Calculated properties

We ran r²SCAN on a neutral vacant strontium site in cubic Sr<sub>3</sub>LaFe<sub>4</sub>O<sub>12</sub> (Im-3m, No. 229) (relative to the pure elements, supercell of 40 atoms) (remark: doubtful) and found that its formation energy is 7.71 eV.